Task: estimate the r2SCAN with HSE06 band edges result for N_{O} in Mg2SiO4 in Fd-3m, No. 227.
Answer: transition level ε(0/-1) measured from the VBM 3.50 eV and transition level ε(0/-1) measured down from the CBM 3.49 eV

Task: estimate the r2SCAN with HSE06 band edges result for H_{i} in barium praseodymium scandium oxide (BaPr2Sc2O7) in P42/mnm, No. 136 (remark: further charges may be stable; 4f levels left out).
Answer: transition level ε(+1/-1) measured from the VBM 3.20 eV and transition level ε(+1/-1) measured down from the CBM 1.98 eV

Task: estimate the r2SCAN with HSE06 band edges result for Al_{Mg} in MgGa2SiN4 in I-42m, No. 121.
Answer: transition level ε(+1/0) measured from the VBM 4.15 eV and transition level ε(+1/0) measured down from the CBM 0.05 eV

Task: estimate the DD-RSH-CAM result for Pb on Bi's site in Bi10O12(SeO4)3 in C2 (site 4c at 0.24 0.5 0.82) (remark: further charges may be stable).
Answer: transition level ε(+2/-1) measured from the VBM 1.69 eV and transition level ε(+2/-1) measured down from the CBM 3.13 eV